Computed values

Task: estimate the PBEsol result for YScTaNbO8 (space group P2).
Answer: E_form -3.27 eV atom⁻¹

Q: What does PBE give for CoPdSi2 (space group P21/m)?
A: The E_form is -0.54 eV atom⁻¹.

Q: What does LDA give for monoclinic ZrTi₅N₆ (space group C2/m, No. 12) (remark: doubtful: it includes the strain energy of another functional's geometry)?
A: The E_form is -2.20 eV atom⁻¹.

Task: estimate the optB88-vdW result for rhombohedral GeSb₂Te₄ (space group R3m, No. 160).
Answer: E_form -0.12 eV atom⁻¹
Experiment gives GeSb2Te4 (layered tetradymite-like, R-3m) a formation enthalpy of -79.14 kJ/mol (298 K, silver-saturated, extrapolated from 455-505 K, EMF of galvanic cells).